At the r2SCAN level, an O vacancy near the interface of monoclinic HfO2 with its (001) face on amorphous SiO2 (0.5 Å into the monoclinic HfO2 from interface 2, total charge 0, reaction: the O vacancy + H2 → 2 H on its cations) (remark: one path at one site in one model; the start is hardly a minimum; only H's modes are counted, with one too many at the saddle; not checked against measurements) shows a zero-point energy of the transition state minus that of the reactant state, with hydrogen of 0.018 eV, a zero-point vibrational energy (ZPVE) correction to the forward barrier height, deuterium case of 0.013 eV, a zero-point correction to the reverse barrier with hydrogen of 0.077 eV, a zero-point energy correction to the reverse barrier for deuterium of 0.054 eV, a zero-point vibrational energy (ZPVE) correction to the energy of reaction, with H of -0.059 eV and a zero-point vibrational energy (ZPVE) correction to the energy of reaction, deuterium case of -0.042 eV.
At the r2SCAN level, a Si dangling bond (backed by three C) near the interface of SiO2 on the polar faces of 4H-SiC (0.8 Å into the 4H-SiC from interface 1, the Si face, (0001), of 4H-SiC against SiO2, total charge 0, reaction: Si-H → bare Si + H on a nearby anion) (remark: one path at one site in one model; the end is hardly a minimum; only H's modes are counted, with one too many at the saddle; the same calculation in HSE06 missed its lab check) shows a zero-point energy of the transition state minus that of the reactant state, with hydrogen of -0.083 eV, a zero-point vibrational energy (ZPVE) correction to the forward barrier height, deuterium case of -0.059 eV, a zero-point correction to the reverse barrier with hydrogen of -0.111 eV, a zero-point energy correction to the reverse barrier for deuterium of -0.079 eV, a zero-point vibrational energy (ZPVE) correction to the energy of reaction, with H of 0.028 eV and a zero-point vibrational energy (ZPVE) correction to the energy of reaction, deuterium case of 0.020 eV.